At the DFT (r2SCAN) level, orthorhombic InGa₄AlP₆ (space group Pmm2) shows a volume of 21.1 Å^3/atom.

According to HSE12, hexagonal Pd₅AuSn₃ (space group P6₃/mcm) has a volume of 17.0 Å^3/atom.

At the r2SCAN+SOC level, Ag8CuIn3 (space group P3m1) shows a volume of 18.8 Å^3/atom.

According to PET-OMat-S (machine-learned potential), cubic Si₃Ge₅ (space group P4̄3m) has a volume of 22.4 Å^3/atom.

According to DFT (PBEsol), ScNbO4 (space group Cmmm) (+0.8% uniaxial strain along [100]) has a volume of 11.8 Å^3/atom.

At the r2SCAN+rVV10 level, trirutile MgBi₂O₆ ((001)-plane biaxial strain: +2%) shows a volume of 13.0 Å^3/atom.

At the DFT (r2SCAN) level, tetragonal Ba₂Ca₂SbBiSe (space group I4mm) shows a volume of 37.9 Å^3/atom.

According to SevenNet-l3i5 (machine-learned potential), tetragonal Ru₇Al (space group I4/mmm) has a volume of 14.1 Å^3/atom.

According to hybrid DFT (HSE06), Sr2UCdO6 (space group Fm-3m) has a volume of 15.5 Å^3/atom.

According to rev-vdW-DF2, monoclinic SnGe₃Se₃Te (space group Pm) has a volume of 25.9 Å^3/atom.

According to DFT (PBEsol), Ir4NiCu (space group P3m1) has a volume of 13.3 Å^3/atom.

At the DFT (LDA) level, cubic Ru₂FeAl (space group Fm3̄m) ((110)-plane biaxial strain: -1.6%) (remark: not the ground state) shows a volume of 12.2 Å^3/atom.

At the DFT (PBEsol) level, Lu₂Os₂O₇ pyrochlore (remark: doubtful) shows a volume of 11.6 Å^3/atom.

According to DFT (r2SCAN), hexagonal Hf₅Ge₃ (space group P6₃/mcm) (at 4 GPa) has a volume of 18.4 Å^3/atom.

At the MACE-MPA-0 (machine-learned potential) level, tetragonal Nb₂Rh₂GaBi (space group I4̄2d) shows a volume of 19.7 Å^3/atom.

At the DFT (r2SCAN) level, tetragonal EuAgTeF (space group P4/nmm) (uniaxially strained by +3% along [110]) shows a volume of 22.3 Å^3/atom.